Computed values

Task: estimate the DFT (PBE) result for NbO4Ru (Cmmm).
Answer: density of states within about 0.2 eV of the Fermi level 0.562 states/eV per atom, spin polarisation near the Fermi level -45.96 % and largest spin moment on one atom 0.635 μB

Q: What does PET-OMat-S (machine-learned potential) give for Cr2Si (P-3m1)?
A: The elastic constant C44 is 52.90 GPa.